Calculated properties

DFT (PBEsol) run on TaO2F (space group Ima2, No. 46), vanadium at the Ta position, 1 in 8 finished: a = 5.621 Å, lattice parameter b = 5.632 Å, length of lattice vector c = 7.562 Å, mean dopant-site bond length (CN = 6) = 1.963 Å, per-atom volume change ΔV/V_0 = -1.523 %